DFT results

| compound | space group | method | C_abs/V of a small sphere in water (400–700 nm) [μm²/μm³] | C_abs/V of a small sphere in water (700–1350 nm) [μm²/μm³] |
|---|---|---|---|---|
| AgZn8 | C2/m | r2SCAN | 5.9 | 2.8 |